DFT results

Sn₂Sc₆SiTe₃ (C2/m, monoclinic) by r²SCAN → theoretical bandgap 0.00 eV
Sc₃S₂ (R3̄m, rhombohedral), [112̄0]–[0001] shear strain: +6.75% by HSE06 → theoretical bandgap 0.00 eV
BaGeF₆ (barium hexafluorogermanate) (R3̄m, rhombohedral), in the BaSiF₆ lattice by r²SCAN → theoretical bandgap 7.12 eV
Al₃NP₂ (P6₃mc, hexagonal), P = 7.5 GPa by BLYP → theoretical bandgap 0.36 eV
Zr₂HfGeO₈ (P2/m, monoclinic), in the HfTi₂GeO₈ lattice by r²SCAN → theoretical bandgap 3.47 eV
RbI₂ (C2/m, monoclinic), in the CsI₂ lattice by HSE06 → theoretical bandgap 2.91 eV
MoN₂ (molybdenum dinitride) (P6̄m2, hexagonal), P = 10 GPa by HSE06 → theoretical bandgap 1.35 eV
Al₂Ni₃Ca (P6/mmm, hexagonal), P = 8 GPa by PBEsol+DMFT → theoretical bandgap 0.00 eV
Ag₂V₃ (I4/mmm, tetragonal) by HSE06 → theoretical bandgap 0.00 eV
AlCu₂Ca (P6₃/mmc, hexagonal) by HSE06 → theoretical bandgap 0.00 eV
SiGe (P3m1), +1.5% biaxial strain in the (0001) plane by HSE06 → theoretical bandgap 1.02 eV; vs experiment: Si0.5Ge0.5 (alloy, amorphous): optical gap 1.43 eV (film, hydrogenated a-Si,Ge:H, about 50 at.% Ge, magnetron sputtered, Tauc plot)
GaIrRuMg (F4̄3m, cubic) by PBEsol → theoretical bandgap 0.00 eV
Cd₅S₄Te (R3m, rhombohedral) by rVV10 → theoretical bandgap 0.00 eV; vs experiment: CdS0.8Te0.2 (alloy): optical gap 2.0 eV (film, direct allowed transition, Tauc plot)
Cd₂LaCa (Fm3̄m, cubic) by HSE12s+SOC → theoretical bandgap 0.00 eV
LaSnSiSb (Pmmm) by TM → theoretical bandgap 0.00 eV
Ti2WRh3 (P4/mmm) by HSEsol → theoretical bandgap 0.00 eV
GeSi6C (P3m1) by GFN1-xTB (tight binding) → theoretical bandgap 0.21 eV
Al₂CuPd (P4/mmm, tetragonal) by AM05 → theoretical bandgap 0.00 eV
MoVSi₂Ge₂ (Cm, monoclinic) by HSE06 → theoretical bandgap 0.00 eV
BiCdRbI₆ (P312, trigonal), P = 6 GPa by PBEsol+D3 → theoretical bandgap 2.35 eV
InScS₂ (R3m, rhombohedral) by HSE06 → theoretical bandgap 0.88 eV
GaInZnSe₃Te (P1, triclinic) by HSE12 → theoretical bandgap 2.22 eV
InZnIrBa (R3m, rhombohedral) by r²SCAN → theoretical bandgap 0.00 eV
V₃HfS₃Se₅ (Pm, monoclinic) by HSE06+D3(BJ) → theoretical bandgap 0.00 eV